r2SCAN+rVV10 gives tetragonal (P42/nmc) ZrO2 (clamped to the polar phase's (101) plane at +3% biaxial strain, in its own lowest orientation) (remark: the tetragonal cell is distorted, and is tetragonal only on average) a Born effective charge Z* of Zr (average) of 5.36 e and a Born effective charge Z* of O (average) of -2.68 e.